DFT results

Q: What does transition-state theory on optB88-vdW//r2SCAN+rVV10 give for the reaction [C2H3O2]* + HfCp2Cl2 → Cl* + [C2H3O2]Hf(C5H5)2Cl (HfCp2Cl2 = dichlorobis(cyclopentadienyl)hafnium) at a full inhibitor layer of acetic acid (bound by AcOH + OH* → C2H3O2* + H2O; 3.4 per nm²), less one molecule per cell, on amorphous SiO2 film surface with an areal OH density of 4.1/nm² (supercell area 1.45 nm², p_gas = 10 Pa) (remark: not checked against measurements; one patch of a glass that a learned potential made; the slab has a lower form; with estimated vibrations)?
A: The log10 of the site-normalized net reaction rate in s⁻¹ at 150 °C, with competing channels neglected is -16.5, the log10 of the site-normalized net reaction rate in s⁻¹ at 250 °C, with competing channels neglected is -13.8 and the log10 of the site-normalized net reaction rate in s⁻¹ at 350 °C, with competing channels neglected is -11.9.

Q: What does B3LYP-D4/C-PCM give for the second transition state in the aqueous cleavage of the Si-C bond of Si(OH)3-C≡CH (a cluster model of a low-k film, as made or after a plasma) by F⁻ (3 further explicit waters, etchant at 1 mol/L, associative path; at this point: Si-C breaks)?
A: The Si–C distance to the leaving group is 2.643 Å and the imaginary frequency magnitude is 158 cm^-1.

Q: What does r2SCAN give for S substituting for Ti at the coincidence interface of C54 TiSi2(001) with Ti-terminated TiN(111) (one solute atom per 1.38 nm², matched at 7:19 surface cells, rotated by 4.2°, TiN strained by -3.1% and -3.6%, with a the shortest axis and c the longest) (remark: not checked against measurements; an idealized interface, with no sites tried inside the TiN; may not be fully relaxed; the host has moments that may be an artifact; the interface was relaxed in a higher electronic state; the conductor would break within itself first)?
A: The bulk-to-surface segregation energy (substitutional in TiSi2 to the TiN fracture face, negative when the surface is preferred) is -6.53 eV.

Q: What does optB88-vdW//rev-vdW-DF2 give for Al(N(CH3)2)3 adsorbed on Al/Rh-terminated RhAl(110) precovered with 12.4 F per nm² (periodic surface cell of 1.77 square nanometres) (remark: the same calculation in rev-vdW-DF2 missed its lab check on clean surfaces; the surface itself rearranges; the layer rearranges into a higher form than its reference, and a lower one may exist; an adsorbed state may be short-lived; the layer has a lower arrangement that the search missed; may include a further rebuilding of the surface)?
A: The surface binding energy of the adsorbate, E_b (negative if bound) is -3.34 eV.

Q: What does r2SCAN + Landauer transport give for the carbon impurity at a Σ13 (510)/[001] symmetric tilt grain boundary in face-centered cubic copper (interstitial impurity, 3.07 impurity atoms per nm²) (remark: this method missed its lab check on pure metals' clean boundaries; may not be converged)?
A: The Δγ_GB (specific resistance change from the clean GB) is 0.311 fΩ m², the RA product is 0.424 fΩ m², the mean reflection coefficient for electrons is 32.4 % and the Landauer conductance per unit cross-sectional area is 0.7642 ×10¹⁵ S/m².

Task: estimate the r2SCAN+rVV10 result for polar orthorhombic (Pca21) Hf0.5Zr0.5O2 with Sc on 6.25% of the cation sites and compensating vacancies on 1.56% of the O sites ((001) film at -3% biaxial strain, one quasi-random Hf15Zr15Sc2O63 cell, uniform polarization reversal with oxygen crossing the cation planes, through Pbcm).
Answer: volume per cation at the transition state 32.21 Å³ and calculated band gap (at the transition state) 4.15 eV

Task: estimate the ωB97M-V//PBE0-D3(BJ) result for gaseous IrCl(CO)2.
Answer: ground-state spin multiplicity 1

Task: estimate the transition-state theory on HSE06-D3(BJ)//r2SCAN+rVV10 result for the reaction O-H* + HfCp(NMe2)3 → O-Hf(C5H5)(NMe2)2* + HNMe2 (HfCp(NMe2)3 = (cyclopentadienyl)tris(dimethylamido)hafnium) at a full inhibitor layer of butanethiol (bound by BuSH + OH* → C4H9S* + H2O; 3.3 per nm²), less one molecule per cell, on amorphous HfO2 film surface with an areal OH density of 6.7/nm² (supercell area 1.19 nm², p_gas = 10 Pa) (remark: not checked against measurements; an unconfirmed saddle; one patch of a glass that a learned potential made; with estimated vibrations).
Answer: Arrhenius parameter E_a for the rate constant from the adsorbed state at 250 °C 0.13 eV, log10(k/s⁻¹) from the adsorbed state at 250 °C 10.3 and log10 of the reaction probability per surface collision at 250 °C -2.1